{"formula": "ZnSnN2", "sg": "Cm", "xc": "LDA", "remark": "doubtful: it includes the strain energy of another functional's geometry", "energy per atom referenced to the Pna21 atomic arrangement [meV atom⁻¹]": 114.5}